DFT results

ZrO2 (amorphous), reaction Zr-O + H2S → Zr-SH + H-O of one molecule with one Zr-O bond, at the transition state for one representative 2.04 Å Zr–O bond, attacked Zr coordinated by 6 O, leaving O by 3 Zr at 106° and 142° to that bond; r2SCAN+rVV10 (remark: a learned potential made the glass; other bonds change too; the attacked bond doesn't fully break); Bader charge on the attacked Zr atom: 2.63 e; AIM charge on the departing oxygen atom: -1.28 e; Bader effective charge of the S atom originating from the molecule: -0.28 e; partial charge (Bader) on the transferred H: 0.30 e